First-principles data

## HfO2(-111) (monoclinic, fluorinated, F coverage 18.3 nm⁻²), surface Hf atom (bonded to 3 O and 4 F, and to Cl of the adsorbate; 1.8 Å below the adsorbate-free surface's top heavy atom) beside intact adsorbed HfCl4, adsorbed at an areal density of 0.76/nm²
r2SCAN+rVV10 results
remark: the surface is metastable, as it has a lower form; partly dissociated, with a bond stretched by over 18%; a bond of the surface opens
shortest Hf–O bond: 1.99 angstrom
length of the longest hafnium–oxygen bond: 2.13 angstrom
shortest Hf–F bond: 2.18 angstrom
length of the longest hafnium–fluorine bond: 2.36 angstrom
Hf(surface)-Cl(adsorbate) bond distance: 2.49 angstrom